Relaxed structures from a DFT study of Se on N's site in Al7BN8 (Cm)

They can include metastable forms and reference structures, such as a clean host or a free molecule. Learned potentials proposed many of the starting structures, and made any amorphous part.

A periodic cell (Al42B6N47Se, charge -1), relaxed in HSE06:
96
Lattice="9.7657 0 0.0055 4.8829 -9.1373 0.0027 -0.0177 0 -10.5579" pbc="T T T"
N 12.898 -6.139 -10.52
N 8.014 -2.997 -10.523
N 3.13 0 -10.53
Al 9.677 0 -10.494
N 5.516 -7.587 -9.677
N 10.386 -7.598 -9.667
N 10.4 -1.551 -9.674
N 5.503 -1.539 -9.671
Al 12.279 -7.74 -9.62
Al 7.4 -7.638 -9.635
Al 2.492 -4.63 -9.645
N 10.37 -4.609 -9.634
N 5.488 -4.528 -9.636
Al 7.376 -4.506 -9.641
Al 2.518 -1.501 -9.638
Al 7.396 -1.396 -9.623
Al 4.695 -7.354 -8.032
Al 9.577 -1.783 -8.03
Al 9.976 -7.604 -7.866
Al 9.817 -4.596 -7.854
Al 4.933 -4.542 -7.856
Al 5.094 -1.534 -7.868
N 8.057 -7.756 -7.788
N 3.023 -4.607 -7.805
N 7.908 -4.53 -7.801
N 3.176 -1.382 -7.791
N 12.658 -7.222 -7.723
N 7.774 -1.913 -7.726
Al 7.495 0.001 -7.211
N 5.523 -6.064 -7.012
Al 7.375 -6.143 -6.989
N 10.561 -6.042 -6.97
B 12.179 -5.987 -6.965
N 5.679 -3.096 -6.971
B 7.295 -3.149 -6.966
N 10.405 -3.072 -7.01
Al 2.491 -2.993 -6.992
Se 0.808 -0.001 -7.036
B 2.87 0 -7.008
N 5.62 0.001 -7.015
N 12.737 -6.031 -5.372
N 7.854 -3.105 -5.376
N 3.118 0 -5.404
Al 4.866 -6.095 -5.284
Al 9.749 -3.042 -5.282
Al 5.003 0 -5.287
N 7.919 0 -5.302
N 7.979 -6.105 -5.246
Al 9.854 -6.071 -5.247
Al 4.971 -3.066 -5.25
N 3.096 -3.032 -5.25
Al 9.703 0 -4.949
Al 7.396 -7.605 -4.36
N 10.369 -7.607 -4.362
Al 12.229 -7.605 -4.416
Al 2.513 -1.532 -4.364
N 5.486 -1.53 -4.365
Al 7.346 -1.532 -4.419
N 5.502 -7.575 -4.305
N 5.477 -4.603 -4.349
Al 7.357 -4.619 -4.34
Al 2.474 -4.518 -4.343
N 10.359 -4.533 -4.346
N 10.385 -1.562 -4.302
N 12.809 -7.72 -2.601
Al 9.832 -7.601 -2.588
Al 9.835 -4.588 -2.574
Al 4.952 -4.548 -2.577
Al 4.949 -1.536 -2.592
N 7.927 -1.418 -2.604
Al 4.958 -7.606 -2.527
N 7.918 -7.488 -2.513
N 7.919 -4.704 -2.498
N 3.037 -4.433 -2.501
N 3.035 -1.649 -2.516
Al 9.841 -1.531 -2.524
N 5.685 0.001 -1.799
B 7.345 0.001 -1.825
N 5.724 -6.065 -1.738
B 7.351 -6.074 -1.71
N 10.434 -6.097 -1.722
Al 12.275 -6.117 -1.693
B 2.468 -3.063 -1.713
N 10.607 -3.071 -1.736
N 5.552 -3.039 -1.725
Al 7.392 -3.02 -1.696
N 0.653 0.001 -1.686
Al 2.493 0 -1.687
N 7.832 0.001 -0.383
N 7.881 -6.077 -0.126
N 2.999 -3.06 -0.129
Al 5.026 -6.059 -0.008
Al 9.783 -6.104 -0.002
Al 9.908 -3.078 -0.005
Al 4.901 -3.033 -0.005
Al 5.04 0 -0.01

A periodic cell (Al42B6N47Se, net moment 1 μB), relaxed in HSE06:
96
Lattice="9.7657 0 0.0055 4.8829 -9.1373 0.0027 -0.0177 0 -10.5579" pbc="T T T"
Al 5.001 -0.001 -10.552
N 12.897 -6.111 -10.524
N 8.014 -3.027 -10.527
N 3.117 -0.001 -10.523
Al 9.717 -0.001 -10.519
Al 12.247 -7.652 -9.653
N 5.497 -7.591 -9.674
N 10.373 -7.595 -9.658
N 5.49 -1.544 -9.662
Al 7.364 -1.486 -9.657
N 10.381 -1.547 -9.671
Al 7.389 -7.639 -9.631
Al 2.489 -4.613 -9.642
N 10.369 -4.61 -9.626
N 5.486 -4.528 -9.628
Al 7.373 -4.524 -9.638
Al 2.507 -1.501 -9.634
Al 4.729 -7.318 -8.021
Al 9.612 -1.819 -8.019
Al 9.949 -7.613 -7.859
Al 5.067 -1.526 -7.862
N 8.039 -7.754 -7.784
N 12.68 -7.305 -7.76
N 3.029 -4.642 -7.799
Al 9.826 -4.611 -7.847
Al 4.942 -4.527 -7.85
N 7.913 -4.496 -7.795
N 7.796 -1.831 -7.764
N 3.159 -1.385 -7.787
Al 7.465 0 -7.092
Al 7.383 -6.124 -6.982
N 10.575 -6.069 -6.973
N 5.533 -6.045 -7
B 12.183 -6.027 -6.972
N 5.692 -3.07 -6.975
B 7.299 -3.111 -6.974
N 10.416 -3.092 -6.998
Al 2.5 -3.014 -6.985
Se 0.778 -0.001 -7.034
B 2.853 -0.001 -7.001
N 5.607 0 -6.999
N 12.739 -6.059 -5.382
N 7.856 -3.079 -5.386
N 3.103 -0.001 -5.404
Al 4.87 -6.093 -5.274
Al 9.753 -3.045 -5.273
Al 4.986 0 -5.266
N 7.989 -6.102 -5.246
Al 9.865 -6.08 -5.241
Al 4.981 -3.058 -5.244
N 3.106 -3.036 -5.249
N 7.918 0 -5.25
Al 9.709 -0.001 -4.929
Al 7.396 -7.599 -4.356
Al 12.226 -7.608 -4.371
N 5.483 -4.599 -4.351
Al 2.48 -4.525 -4.351
Al 2.513 -1.54 -4.359
Al 7.344 -1.53 -4.374
N 5.501 -7.571 -4.298
N 10.367 -7.613 -4.343
Al 7.363 -4.612 -4.349
N 10.366 -4.539 -4.348
N 10.384 -1.567 -4.295
N 5.485 -1.525 -4.346
Al 9.834 -7.603 -2.57
Al 9.837 -4.592 -2.577
Al 4.955 -4.547 -2.579
Al 4.951 -1.535 -2.573
N 7.927 -1.408 -2.552
N 12.809 -7.73 -2.549
Al 4.961 -7.601 -2.521
N 7.92 -7.488 -2.506
N 7.922 -4.706 -2.505
N 3.039 -4.432 -2.507
N 3.037 -1.65 -2.51
Al 9.844 -1.538 -2.518
N 5.7 0 -1.762
B 7.344 0 -1.765
N 5.725 -6.064 -1.736
B 7.349 -6.08 -1.713
N 10.433 -6.094 -1.712
Al 12.271 -6.097 -1.694
B 2.466 -3.058 -1.716
N 10.608 -3.074 -1.734
N 5.55 -3.043 -1.715
Al 7.389 -3.041 -1.698
N 0.657 0 -1.693
Al 2.496 -0.001 -1.688
N 7.85 0 -0.264
N 7.872 -6.085 -0.12
N 2.99 -3.054 -0.123
Al 5.027 -6.052 -0.01
Al 9.77 -6.098 0
Al 9.91 -3.086 -0.008
Al 4.888 -3.04 -0.003

A periodic cell (Al42B6N47Se, charge +1), relaxed in DD-RSH-CAM:
96
Lattice="9.7657 0 0.0055 4.8829 -9.1373 0.0027 -0.0177 0 -10.5579" pbc="T T T"
N 12.899 -6.084 -10.535
N 8.016 -3.055 -10.538
Al -0.015 -0.001 -10.546
N 3.105 -0.001 -10.526
Al 4.982 0 -10.545
N 5.487 -7.592 -9.677
N 10.359 -7.591 -9.66
Al 12.213 -7.578 -9.696
Al 7.33 -1.561 -9.699
N 5.477 -1.547 -9.663
N 10.37 -1.546 -9.675
Al 7.383 -7.639 -9.638
Al 2.485 -4.602 -9.647
N 10.368 -4.61 -9.627
N 5.486 -4.528 -9.63
Al 7.369 -4.537 -9.644
Al 2.501 -1.499 -9.641
Al 4.755 -7.291 -8.026
Al 9.639 -1.846 -8.023
Al 9.928 -7.62 -7.862
Al 4.955 -4.516 -7.852
Al 5.046 -1.518 -7.865
N 8.03 -7.747 -7.79
N 12.703 -7.437 -7.826
N 3.035 -4.684 -7.802
Al 9.838 -4.622 -7.85
N 7.919 -4.455 -7.799
N 7.82 -1.701 -7.829
N 3.149 -1.392 -7.793
Al 7.388 -6.105 -6.983
N 10.59 -6.093 -6.984
B 12.184 -6.065 -6.982
N 5.54 -6.029 -7.002
B 7.301 -3.072 -6.984
N 10.423 -3.108 -7
Al 2.505 -3.034 -6.986
N 5.707 -3.044 -6.987
Se 0.757 0 -7.034
B 2.842 -0.001 -7.002
N 5.587 0 -6.986
Al 7.423 0 -6.976
N 12.744 -6.091 -5.4
N 7.861 -3.048 -5.403
N 3.09 -0.001 -5.406
Al 4.876 -6.092 -5.276
N 7.998 -6.098 -5.255
N 3.114 -3.041 -5.258
Al 9.759 -3.046 -5.274
Al 9.874 -6.088 -5.243
Al 4.991 -3.05 -5.245
Al 4.966 -0.001 -5.25
N 7.92 -0.001 -5.194
Al 9.718 -0.001 -4.914
Al 7.396 -7.591 -4.359
N 5.49 -4.594 -4.362
Al 7.368 -4.606 -4.367
Al 2.486 -4.532 -4.369
N 10.372 -4.544 -4.36
Al 2.512 -1.548 -4.361
N 5.499 -7.567 -4.294
N 10.369 -7.617 -4.332
Al 12.224 -7.612 -4.332
N 10.382 -1.571 -4.292
N 5.486 -1.521 -4.335
Al 7.341 -1.527 -4.334
Al 9.837 -7.602 -2.56
Al 9.842 -4.594 -2.588
Al 4.959 -4.545 -2.59
Al 4.954 -1.537 -2.563
N 12.811 -7.738 -2.503
Al 4.966 -7.596 -2.519
N 7.922 -7.49 -2.51
N 7.926 -4.702 -2.522
N 3.043 -4.436 -2.525
N 3.039 -1.649 -2.513
Al 9.849 -1.542 -2.516
N 7.929 -1.401 -2.505
N 5.726 -6.061 -1.741
B 7.346 -6.084 -1.722
N 10.433 -6.09 -1.711
Al 12.268 -6.079 -1.699
B 2.463 -3.054 -1.725
Al 7.386 -3.059 -1.702
N 10.609 -3.076 -1.738
N 5.55 -3.047 -1.714
N 0.659 0 -1.704
Al 2.498 -0.001 -1.696
N 5.712 0 -1.734
B 7.34 0 -1.717
N 7.868 -6.088 -0.12
N 2.985 -3.051 -0.122
N 7.871 -0.001 -0.121
Al 9.759 -6.092 -0.007
Al 5.031 -6.047 -0.019
Al 9.914 -3.091 -0.016
Al 4.876 -3.046 -0.01

A periodic cell (Al42B6N47Se, charge -1), relaxed in DD-RSH-CAM with forces of up to 0.18 eV/Å left:
96
Lattice="9.7657 0 0.0055 4.8829 -9.1373 0.0027 -0.0177 0 -10.5579" pbc="T T T"
N 12.896 -6.136 -10.52
N 8.013 -3 -10.523
N 3.126 0 -10.53
Al 9.678 0 -10.495
N 5.513 -7.583 -9.679
N 10.385 -7.599 -9.667
N 10.396 -1.554 -9.675
N 5.502 -1.539 -9.671
Al 12.277 -7.737 -9.622
Al 7.397 -7.638 -9.637
Al 2.491 -4.628 -9.645
N 10.369 -4.609 -9.634
N 5.487 -4.528 -9.636
Al 7.374 -4.508 -9.642
Al 2.515 -1.501 -9.64
Al 7.394 -1.399 -9.625
Al 4.695 -7.348 -8.033
Al 9.578 -1.788 -8.031
Al 9.975 -7.605 -7.867
Al 9.819 -4.599 -7.854
Al 4.935 -4.539 -7.856
Al 5.094 -1.532 -7.869
N 8.057 -7.754 -7.788
N 3.025 -4.605 -7.806
N 7.91 -4.531 -7.802
N 3.177 -1.384 -7.791
N 12.661 -7.223 -7.725
N 7.776 -1.911 -7.728
Al 7.491 0.001 -7.205
N 5.523 -6.06 -7.012
Al 7.375 -6.141 -6.988
N 10.561 -6.045 -6.97
B 12.18 -5.991 -6.965
N 5.679 -3.093 -6.972
B 7.296 -3.145 -6.967
N 10.405 -3.076 -7.011
Al 2.491 -2.995 -6.992
Se 0.805 -0.001 -7.036
B 2.874 0 -7.008
N 5.618 0.001 -7.014
N 12.739 -6.032 -5.37
N 7.856 -3.104 -5.374
N 3.122 0 -5.403
Al 4.867 -6.093 -5.284
Al 9.75 -3.043 -5.282
Al 5.004 0 -5.284
N 7.919 0 -5.295
N 7.979 -6.105 -5.246
Al 9.855 -6.072 -5.247
Al 4.972 -3.065 -5.25
N 3.096 -3.031 -5.25
Al 9.701 0 -4.946
Al 7.395 -7.604 -4.361
N 10.37 -7.606 -4.361
Al 12.229 -7.605 -4.413
Al 2.512 -1.533 -4.365
N 5.487 -1.53 -4.364
Al 7.346 -1.532 -4.416
N 5.501 -7.576 -4.304
N 5.478 -4.601 -4.35
Al 7.357 -4.619 -4.343
Al 2.474 -4.518 -4.346
N 10.36 -4.535 -4.347
N 10.384 -1.561 -4.301
N 12.81 -7.717 -2.599
Al 9.834 -7.601 -2.589
Al 9.836 -4.59 -2.575
Al 4.954 -4.547 -2.578
Al 4.951 -1.536 -2.592
N 7.928 -1.421 -2.602
Al 4.96 -7.606 -2.527
N 7.92 -7.491 -2.515
N 7.92 -4.702 -2.501
N 3.038 -4.435 -2.504
N 3.036 -1.646 -2.519
Al 9.842 -1.531 -2.524
N 5.683 0.001 -1.796
B 7.345 0.001 -1.819
N 5.722 -6.064 -1.738
B 7.35 -6.073 -1.71
N 10.435 -6.097 -1.722
Al 12.274 -6.115 -1.692
B 2.467 -3.063 -1.713
N 10.605 -3.072 -1.735
N 5.552 -3.039 -1.725
Al 7.391 -3.022 -1.695
N 0.653 0 -1.687
Al 2.492 0 -1.687
N 7.833 0.001 -0.378
N 7.883 -6.078 -0.125
N 3.001 -3.059 -0.128
Al 5.024 -6.058 -0.009
Al 9.784 -6.104 -0.003
Al 9.907 -3.08 -0.006
Al 4.902 -3.033 -0.006
Al 5.036 0 -0.007

A periodic cell (Al42B6N47Se, net moment 1 μB), relaxed in DD-RSH-CAM with forces of up to 0.15 eV/Å left:
96
Lattice="9.7657 0 0.0055 4.8829 -9.1373 0.0027 -0.0177 0 -10.5579" pbc="T T T"
N 12.894 -6.109 -10.524
N 8.012 -3.03 -10.528
N 3.114 -0.001 -10.523
Al 4.999 -0.001 -10.55
Al 9.717 -0.001 -10.52
N 5.494 -7.587 -9.675
N 10.373 -7.595 -9.659
Al 12.245 -7.649 -9.655
N 10.378 -1.551 -9.672
N 5.49 -1.543 -9.663
Al 7.362 -1.489 -9.659
Al 7.387 -7.639 -9.633
Al 2.488 -4.612 -9.642
N 10.369 -4.61 -9.627
N 5.486 -4.529 -9.629
Al 7.372 -4.526 -9.639
Al 2.505 -1.5 -9.635
Al 4.729 -7.314 -8.022
Al 9.611 -1.824 -8.02
Al 9.949 -7.614 -7.86
Al 5.068 -1.525 -7.863
N 8.042 -7.753 -7.784
N 12.682 -7.307 -7.762
N 3.03 -4.64 -7.801
Al 9.828 -4.614 -7.847
Al 4.944 -4.525 -7.85
N 7.915 -4.498 -7.797
N 7.798 -1.83 -7.766
N 3.161 -1.386 -7.788
Al 7.462 0 -7.086
Al 7.383 -6.123 -6.981
N 10.574 -6.071 -6.973
N 5.533 -6.042 -7.001
B 12.183 -6.029 -6.972
N 5.692 -3.068 -6.975
B 7.3 -3.108 -6.974
N 10.416 -3.095 -6.999
Al 2.5 -3.015 -6.984
Se 0.777 -0.002 -7.034
B 2.858 -0.001 -7
N 5.606 0 -6.998
N 12.741 -6.06 -5.379
N 7.858 -3.078 -5.383
N 3.107 0 -5.402
Al 4.871 -6.092 -5.275
Al 9.754 -3.046 -5.273
Al 4.987 -0.001 -5.264
N 7.988 -6.102 -5.246
Al 9.865 -6.081 -5.241
Al 4.982 -3.058 -5.244
N 3.105 -3.036 -5.249
N 7.917 0 -5.244
Al 9.707 -0.001 -4.926
Al 7.395 -7.598 -4.357
Al 12.226 -7.608 -4.369
N 5.483 -4.598 -4.351
Al 7.363 -4.612 -4.351
Al 2.48 -4.525 -4.353
Al 2.512 -1.541 -4.36
Al 7.343 -1.53 -4.372
N 5.5 -7.572 -4.297
N 10.369 -7.612 -4.343
N 10.366 -4.54 -4.349
N 10.383 -1.566 -4.294
N 5.486 -1.526 -4.346
Al 9.836 -7.602 -2.57
Al 9.838 -4.593 -2.578
Al 4.956 -4.546 -2.58
Al 4.953 -1.536 -2.573
N 7.928 -1.411 -2.551
N 12.81 -7.727 -2.548
Al 4.962 -7.601 -2.521
N 7.921 -7.491 -2.509
N 7.923 -4.704 -2.507
N 3.04 -4.434 -2.51
N 3.038 -1.647 -2.512
Al 9.845 -1.538 -2.518
N 5.697 0 -1.76
B 7.344 0.001 -1.76
N 5.723 -6.064 -1.736
B 7.348 -6.08 -1.713
N 10.433 -6.094 -1.712
Al 12.27 -6.096 -1.693
B 2.465 -3.058 -1.716
N 10.606 -3.074 -1.733
N 5.55 -3.043 -1.715
Al 7.388 -3.042 -1.697
N 0.657 0 -1.693
Al 2.496 -0.001 -1.688
N 7.852 0 -0.261
N 7.874 -6.086 -0.118
N 2.992 -3.053 -0.121
Al 5.025 -6.051 -0.011
Al 9.771 -6.099 0
Al 9.908 -3.087 -0.008
Al 4.889 -3.04 -0.004
